DFT results

Within ωB97M-V/C-PCM//B3LYP-D4, the aqueous cleavage of the As-O bond of As(OH)2-OAs(OH)2 (a cluster model of the native oxide of a III-V compound of As) by F⁻ (3 further explicit waters, etchant at 1 mol/L, associative path) (remark: this method missed its lab check) is found to have an effective activation Gibbs energy at 25 °C (maximum rise above the lowest preceding minimum, reactants included) of 51.6 kJ mol⁻¹ and a base-10 logarithm of the per-bond Eyring rate in s⁻¹ at 25 °C and an etchant concentration of 1 mol L⁻¹ of 3.8. the heterogeneous reaction Mo(CO)6(gas) + 2 SiHCl3(gas) + 2 H2(gas) → MoSi2(solid) + 6 CO(gas) + 6 HCl(gas) was studied in ωB97M(2) with measured sublimation enthalpies and rev-vdW-DF2's formation energy of the solid (remark: the same calculation in ωB97M-V missed its lab check), where its reaction enthalpy ΔH at T = 298 K equals 6.03 eV. (cyclopentadienyl)tris(dimethylamido)hafnium adsorbed on a full inhibitor layer of hexafluoroacetylacetone (enol) (bound by Hhfac → C5HO2F6* + ½ H2; 2.7 per nm²) on bare Cu(111) (1.48 nm² cell) was studied in r²SCAN+rVV10, where its minimum interatomic distance between H of the adsorbed molecule and F of the inhibitor layer equals 2.41 Å, its precursor Hf height relative to the top of the undisturbed layer (highest heavy atom) equals 2.8 Å and its net molecular charge in the adsorbed state (Bader partitioning) equals 0.12 e. Ga-doped 4H-SiC (P6₃mc, 1.0×10²¹ cm⁻³, 2.08% of Si sites substituted) (periodic array of neutral dopants, site beside 4 C (hexagonal), at the undoped r2SCAN lattice, site symmetry 3m, no spin-orbit coupling) was studied in LAK on r²SCAN geometries (remark: not checked against measurements; another form is close in energy, and other methods may prefer it), where its EV − EF (undoped host with the same number of holes in jellium) equals 0.165 eV. Within hybrid DFT (HSE06), a C dangling bond (backed by three Si) with added F near the interface of Al2O3 on 4H-SiC(0001) (1.0 Å into the 4H-SiC from interface 2, the C face, (000-1), of 4H-SiC against Al2O3) (remark: one site in one model) is found to have a total spin magnetic moment (q = 0) of 0.00 μ_B, a nearest-neighbour distance of the F atom (F–C), q = 0 of 1.442 Å and a net atomic charge on the F atom from IAO population analysis, charge state 0 of -0.30 e. An O atom (bonded to 1 In, 1 Ga and 1 Zn; 3.20 Å from the defect) at an O vacancy (charge 0; the missing O was bonded to 1 Ga and 2 Zn; nearest metals Zn at 1.4 Å, Zn at 1.6 Å, Ga at 1.6 Å, Zn at 3.5 Å and Ga at 3.6 Å) in amorphous InGaZnO4 of low density (5.24 g/cm³) was studied in DFT (r2SCAN) (remark: such values missed their lab check; a learned potential made the glass), where its NQCC C_Q for ¹⁷O equals 5.26 MHz and its asymmetry ηQ of the quadrupole coupling tensor equals 0.58. Within RPBE//rev-vdW-DF2, the reaction Ir(Me-amd)* → Ir* + Me-amd* on Ir(111) (Me-amd: N,N'-dimethylacetamidinate) is found to have an activation energy from the adsorbed reactant of 1.25 eV. Mo(CO)6 adsorbed on a full inhibitor layer of iodoethane (bound by EtI + H* → C2H5* + HI; 4.5 per nm²) on a-Al2O3 slab with 7.2 surface OH per nm² (1.11 nm² cell) was studied in transition-state theory on r²SCAN+rVV10 (remark: not checked against measurements; one patch of a glass that a learned potential made; the slab has a lower form; with estimated vibrations), where its molecular desorption activation energy from the local Arrhenius slope at 250 °C equals 0.51 eV, its log10 of the prefactor of molecular desorption in s⁻¹ at 250 °C equals 16.4, its log10 of the molecular desorption rate constant in s⁻¹ at 150 °C equals 10.3, its log10 of the molecular desorption rate constant in s⁻¹ at 250 °C equals 11.5 and its log10 of the molecular desorption rate constant in s⁻¹ at 350 °C equals 12.3. Within PBE0-D3(BJ)//ωB97X-D3(BJ), the addition reaction VOCl3 + H2 → VH(OH)Cl3 in the gas phase (remark: not checked against measurements) is found to have a H(TS) − H(separated reactants) at 298 K on the singlet (S = 0) surface of 181.1 kJ mol⁻¹. gaseous nPrCHO (name: butanal) was studied in ωB97M-V//ωB97X-D3(BJ), where its contribution of oxygen 2p atomic orbitals to the molecular orbital that loses an electron on vertical ionization equals 68 %, its contribution of carbon 2p atomic orbitals to the molecular orbital that loses an electron on vertical ionization equals 16 %, its contribution of hydrogen 1s atomic orbitals to the molecular orbital that loses an electron on vertical ionization equals 14 % and its RMS radius of the orbital vacated by vertical ionization equals 1.4 Å. Within binary-encounter-Bethe (BEB) theory on Hartree-Fock orbitals with an ωB97M-V threshold, gaseous ZrCl4(PMe3) (name: tetrachloro(trimethylphosphine)zirconium) (remark: not checked against measurements; Hartree-Fock's electronic state may differ from DFT's) is found to have a Maxwellian electron-impact ionization rate coefficient at Te = 2 eV of 4.6e-16 m³/s, a Maxwellian electron-impact ionization rate coefficient at Te = 3 eV of 4.4e-15 m³/s, a Maxwellian electron-impact ionization rate coefficient at Te = 5 eV of 3.2e-14 m³/s and a Maxwellian electron-impact ionization rate coefficient at Te = 10 eV of 1.8e-13 m³/s. Pca2₁ Hf0.5Zr0.5O2 with 6.25% Ga on cation sites, compensated by vacancies on 1.56% of O sites ((001) film at 0% biaxial strain, one quasi-random Hf15Zr15Ga2O63 cell, uniform polarization reversal through the tetragonal structure) was studied in r²SCAN+rVV10, where its mean anion displacement between the two polarization states, relative to the cations equals 0.485 Å and its path-averaged effective charge of an anion equals -1.96 e.